At the LAK on r²SCAN geometries level, an O atom (bonded to 2 Ga and 1 Zn; to 2 Ga and 2 Zn without the defect; 2.79 Å from the defect) at an O vacancy (charge +2; the missing O was bonded to 2 In, 1 Ga and 1 Zn; nearest metals In at 2.4 Å, In at 2.5 Å, Zn at 2.5 Å, Ga at 2.9 Å and Ga at 3.4 Å) in amorphous phase of InGaZnO$_{4}$ (3 K/ps quench) (remark: such values missed their lab check; a learned potential made the glass) shows an electric quadrupole coupling constant C_Q of the O-17 nucleus of 5.53 MHz.